DFT results

r2SCAN predicts that the Bi2O(SO4)2 (001) surface (P-1) (top layer O, then O and O) has an outer atoms move out from slab middle (O) of -0.14 Å. r2SCAN predicts that the (11-20) surface of CaCN2 (R-3m) (ending in CaCN2 over CaCN2) has an outer atoms move out from slab middle (Ca) of -0.18 Å, an outer atoms move out from slab middle (N) of -0.08 Å and an outer atoms move out from slab middle (C) of -0.08 Å. r2SCAN gives the (10-11) surface of BaPt (P63/mmc) (ending in half a plane of Pt over Ba) an outer atoms move out from slab middle (Pt) of -0.49 Å. r²SCAN+rVV10 gives the Ge2SbS3 (10-1) surface (P2_1/m) (top layer S, then 2 S) an outer atoms move out from slab middle (S) of -0.24 Å. r²SCAN+U predicts that the SrAg2NiF6 (010) surface (P2_1/c) (top layer F, then F and AgF) has an outer atoms move out from slab middle (F) of -0.52 Å. r²SCAN+rVV10 predicts that the La2PdAs2 (10-10) surface (P6_3/mmc) (top layer As (out of La2As), then 2 La (out of La2As) and Pd2As2) has an outer atoms move out from slab middle (As) of -0.18 Å. r2SCAN gives the PdAuSe4 (10-1) surface (P2/m) (top layer a half layer of Pd, then Se) an outer atoms move out from slab middle (Pd) of -2.33 Å. r²SCAN+rVV10 gives the (001) surface of MgMnSe2 (P-4m2) (ending in half a plane of Mn over Se) an outer atoms move out from slab middle (Mn) of -1.16 Å. r2SCAN predicts that the SrBr2·H2O (100) surface (Pnma) (top layer Br, then BrH) has an outer atoms move out from slab middle (Br) of -0.01 Å. r2SCAN predicts that the Zn3Mn3O8 (001) surface (C2/m) (top layer a half layer of Mn, then Zn) has an outer atoms move out from slab middle (Mn) of 0.01 Å. r2SCAN gives the YNi2Si2 (103) surface (I4/mmm) (top layer Ni, then Si) an outer atoms move out from slab middle (Ni) of -0.33 Å. r²SCAN+rVV10 predicts that the SrAs2O4 (60-1) surface (C2) (top layer As (out of SrAsO), then O, AsO, O, SrAsO, O, AsO, O, SrO (out of SrAsO) and SrAsO) has an outer atoms move out from slab middle (As) of 0.00 Å. r2SCAN predicts that the CaSc4Pd5 (101) surface (P4/mmm) (top layer a half layer of CaPd, then ScPd) has an outer atoms move out from slab middle (Ca) of -0.10 Å and an outer atoms move out from slab middle (Pd) of -0.26 Å. r2SCAN gives the IrSiTe (010) surface (P2_1/c) (top layer Si, then Te) an outer atoms move out from slab middle (Si) of -0.08 Å. r2SCAN gives the α-Ca(BH4)2 (011) surface (Fddd) (top layer H, then B, 3 H and Ca) an outer atoms move out from slab middle (H) of -0.66 Å. r2SCAN predicts that the (110) surface of tetragonal Ruddlesden-Popper Sr3Hf2O7 (I4/mmm) (ending in half a plane of O over Sr3Hf2O3) has an outer atoms move out from slab middle (O) of -0.52 Å. r²SCAN+rVV10 predicts that the Al2TeSe4 (101) surface (I4/m) (top layer Se, then Al, Se and Te) has an outer atoms move out from slab middle (Se) of 0.29 Å. r2SCAN predicts that the Y2AgAu3Al4 (001) surface (P-4m2) (top layer a half layer of AgAu, then Al) has an outer atoms move out from slab middle (Ag) of -0.34 Å and an outer atoms move out from slab middle (Au) of -0.55 Å. r2SCAN predicts that the (100) surface of Cs (Fm-3m) (ending in Cs over Cs) has an outer atoms move out from slab middle (Cs) of 0.01 Å. r2SCAN gives the monoclinic 6H-perovskite Ba3CaIr2O9 (001) surface (top layer a half layer of BaO3, then Ir, BaO3, Ca, BaO3, Ir, BaO3 and Ir) an outer atoms move out from slab middle (Ba) of 0.21 Å. r2SCAN predicts that the Mg3V2O8 (130) surface (Cmce) (top layer O (out of MgO2), then MgO (out of MgVO), a half layer of O, V (out of MgVO), O, MgO (out of MgO2) and O) has an outer atoms move out from slab middle (O) of -0.14 Å. r2SCAN gives the Pr2Pd2In (100) surface (P4/mbm) (top layer a half layer of In, then Pd) an outer atoms move out from slab middle (In) of -0.33 Å. r2SCAN gives the (010) surface of SrMg2Pd (Cmcm) (ending in Sr over 2 Mg) an outer atoms move out from slab middle (Sr) of -0.08 Å. r2SCAN predicts that the (100) surface of Ba2Ir3O9 (I23) (ending in half a plane of Ba over half a plane of O, half a plane of O, half a plane of Ba and IrO2) has an outer atoms move out from slab middle (Ba) of -0.25 Å. r2SCAN predicts that the NbSi (010) surface (Cmcm) (top layer Si, then Nb) has an outer atoms move out from slab middle (Si) of 0.01 Å. r2SCAN gives the TiTa2C3 (103) surface (Immm) (top layer TiTa2C3, then TiTa2C3) an outer atoms move out from slab middle (C) of 0.03 Å, an outer atoms move out from slab middle (Ta) of -0.12 Å and an outer atoms move out from slab middle (Ti) of -0.11 Å. r2SCAN predicts that the Fe2CrSi (110) surface (Fm-3m) (top layer Fe2CrSi, then Fe2CrSi) has an outer atoms move out from slab middle (Fe) of 0.09 Å, an outer atoms move out from slab middle (Si) of -0.05 Å and an outer atoms move out from slab middle (Cr) of 0.05 Å. r²SCAN+rVV10 predicts that the BaSe (111) surface (Pm-3m) (top layer a half layer of Ba, then Se) has an outer atoms move out from slab middle (Ba) of -0.32 Å. r2SCAN predicts that the Mg4In2N (103) surface (I4_1/amd) (top layer Mg (out of Mg2In), then MgIn (out of Mg2In) and Mg2InN) has an outer atoms move out from slab middle (Mg) of -0.34 Å. r2SCAN predicts that the (010) surface of Ta2Pt3S8 (Pbam) (ending in S over Pt and S) has an outer atoms move out from slab middle (S) of 0.03 Å. r2SCAN predicts that the La3AlO6 (110) surface (Cmc2_1) (top layer O, then La and O) has an outer atoms move out from slab middle (O) of -0.34 Å. r2SCAN gives the wurtz-kesterite Ag2FeSiS4 (010) surface (top layer S, then AgFeS) an outer atoms move out from slab middle (S) of 0.18 Å.